Within HSE06, near-interface H interstitial in SiO2/Si(110) (on the a-SiO2 side, 1.3 Å from interface 1, bonds to Si: 2 at charge +1, 1 at charge -1) (remark: one site in one model; a metastable level; its rebonding leaves an atom further out short of a bond; this method missed its lab check) is found to have a vertical level above valence band of Si (charge 0 to -1) of 0.99 eV, a relaxation energy after the vertical transition (charge 0 to -1) of 0.35 eV and a mass-weighted displacement ΔQ between the charge states (0/-1) of 3.4 amu^½ Å.